DFT results

| formula | space group | case | functional | result |
|---|---|---|---|---|
| B2 VRu | Pm-3m | - | r²SCAN | density of states within about 0.4 eV of the Fermi level 1.562 states/eV per atom |
| rhombohedral MoNbSe$_4$ | R3m | 4 + 4 superlattice | r²SCAN+D3(BJ) | formation energy -0.9 eV/atom |